DFT results

| Crystal | Symmetry | Case | Functional | Remark | Result |
|---|---|---|---|---|---|
| W at the Σ13(431)[-111] symmetric tilt GB in bcc Mo | - | solute concentration per unit boundary area: 0.99 nm⁻² | RPBE | the same calculation in r2SCAN missed its lab check; the solute's site lies off the boundary plane | segregation energy at the most stable site, relative to the most stable site in bulk Mo (negative = bound) 0.02 eV |
| the reaction Al(CH3CH(CH2)CH3)2Br* → Al(CH3CH(CH2)CH3)2* + Br* on Al/Sc-terminated Al3Sc(111) | - | - | optB88-vdW//rev-vdW-DF2 | this method puts whole depositions too far uphill | reaction energy E_rxn, non-interacting separate adsorbates -0.14 eV |
| a-Si3N4 slab terminated by NH2 (4.3 nm⁻²) and NH (4.3 nm⁻²) | - | reaction MoOF4 → MoOF3* + F* at a full inhibitor layer of acetic acid (bound by AcOH + NH2* → C2H3O2* + NH3; 4.3 per nm²), less one molecule per cell,, slab cell with a surface area of 1.16 nm² | HSE06-D3(BJ)//r2SCAN+rVV10 | not checked against measurements; from a constrained structure, not a true saddle; its edge-sharing tetrahedra may be unusually reactive; one patch of a glass that a learned potential made; the slab has a lower form; the true top may be higher | ETS − E(separated reactants) -0.22 eV; activation energy from the adsorbed state 0.97 eV; increase in TS energy caused by the inhibitor, relative to the uninhibited surface, each at its best site 0.19 eV |
| rutile titanium(IV) oxide | - | V_Ti–V_O complex, charge -1, spin 1/2, about C1 symmetry, nucleus: Ti with 6 O at 1.88 to 2.01 Å, 2.01 Å from the atom with the most spin | hybrid DFT (HSE06) | this charge is never the stable one | principal titanium-47 hyperfine parameter closest to zero 3.29 MHz; intermediate-magnitude principal value of the ⁴⁷Ti hyperfine tensor 3.72 MHz; ⁴⁷Ti principal hyperfine coupling constant (largest in magnitude) 4.04 MHz; core-polarization contribution to the ⁴⁷Ti isotropic hyperfine coupling -1.60 MHz |
| dissociation step *COOH → *CO + *OH on the (0001) facet of Co | - | - | rev-vdW-DF2 | this method missed its lab check; the saddle is mainly another motion than the bond's breaking | Ea from the adsorbed reactant 0.37 eV |
| the gas-phase dissociation HfBr2 → HfBr + Br | - | - | r2SCAN-D4//ωB97X-D3(BJ) | not checked against measurements; includes a large, rough spin-orbit shift | bond dissociation energy at 0 K 4.78 eV |
| freestanding Hf0.5Zr0.5O2 membrane with (110) faces and 8 cation layers, derived from the polar oIII polymorph (Pca2_1) | - | polarization along the c axis, alternating Hf/Zr layers, coverage of 3 NH3 per 37 Å² on each surface | r2SCAN+rVV10 | not checked against measurements | ⟨dM–NH2⟩ for surface μ_2-NH2 2.30 Å; average q_Bader of surface NH2 bound to 2 cations -0.62 e; average Bader charge of surface NH3 not bonded to any cation 0.00 e; ⟨dM–NH3⟩ for 1-coordinate surface NH3 2.32 Å; average q_Bader of surface NH3 bound to 1 cation 0.06 e; mean cation–O bond length for 3-coordinate O at the surface 2.11 Å |
| the reaction NbBr5* + Si* → NbBr4* + SiBr* on Si-terminated NbSi2(10-12) | - | - | rev-vdW-DF2 | this method puts whole depositions too far uphill | reaction energy E_rxn, non-interacting separate adsorbates -0.81 eV |
| wurtzite gallium mononitride | P63mc, #186 | Zr_Ga | DFT (r2SCAN) | - | d_min(Zr–N), q = +1 2.05 Å; displacement of Zr from the lattice site in charge state +1 0.04 Å |
| polar Pca2₁ phase of ZrO2 with 3.12 cat.% Ga and 3.12 cat.% Nb | - | stress-free, Zr30GaNbO64 SQS supercell, one configuration | r2SCAN+rVV10 | not checked against measurements | lattice parameter a 5.271 Å; b 5.048 Å; cell parameter c 5.073 Å |
| dissociation of H2Se into SeH and H in the gas phase | - | - | B2GP-PLYP-D3(BJ)//ωB97X-D3(BJ) | not checked against measurements | bond dissociation energy at 0 K 3.20 eV |
| Ge(001)-(2×1):H surface, apart from the reacting sites | - | reaction Si2H6(g) → Si2H5* + H* (dissociative adsorption) at the two atoms of one dimer (bare Ge and bare Ge), lateral cell area of 2.56 nm² | transition-state theory on HSE06-D3(BJ)//r2SCAN+rVV10 | r2SCAN+rVV10 missed its lab check on barriers | log10 of the reaction rate per free site in s⁻¹ from the gas at 1 Torr and 300 °C 2.2; log10 of the reaction rate per free site in s⁻¹ from the gas at 1 Torr and 400 °C 2.2; log10 of the reaction rate per free site in s⁻¹ from the gas at 1 Torr and 500 °C 2.1; log10 k (s⁻¹) for barrier crossing from the adsorbed state, 300 °C 7.4; log10 k (s⁻¹) for barrier crossing from the adsorbed state, 400 °C 8.1; log10 k (s⁻¹) for barrier crossing from the adsorbed state, 500 °C 8.6 |
| SF6/Si(100)-(2×1) with NH2 and H on opposite ends of each dimer and every NH2 on the same side of the row | - | associative (non-dissociative) adsorption at 0.85 nm⁻² | ωB97M-V//r2SCAN+rVV10 | not checked against measurements; at best metastable, as a reacted form is lower in r2SCAN+rVV10 | electronic adsorption energy ΔE_ads, exothermic negative -0.23 eV |
| bare Ir(111) | - | C atom (in C4O4W; bonded to O and W; one of 4 alike) of the adsorbed product of the step W(CO)5* → W(CO)4* + CO* (earlier: W(CO)6 dissociates at its bond to CO), coverage 0.98 per nm² | r2SCAN on r2SCAN+rVV10 geometries | the product may have lower forms | ground-state Bader charge of C 0.84 e; Bader charge on core-ionised C, counting the hole's positive charge 0.20 e; Bader electrons gained by the adsorbate upon core-hole creation (overestimates the charge transfer) 0.89; peak-to-peak variation of the initial-state carbon 1s shift among like atoms 0.26 eV |
| F_O in amorphous Ga-Zn oxide (Ga:Zn = 1:5) | - | - | hybrid DFT (HSE06) | a learned potential made the glass; not checked against measurements; some of its traps are shallow in r2SCAN, and may ionise in a larger cell | SD of the (+1/-1) CTL over sites 0.25 eV |
| F + Zr system (two neutral atoms in free space) | - | lowest-energy state found, zero impact parameter, as a function of c.m. collision energy | scalar-relativistic r2SCAN | not checked against measurements | r_min(E = 300 eV) 0.661 Å; r_min(E = 1000 eV) 0.4495 Å; r_min(E = 3000 eV) 0.2938 Å |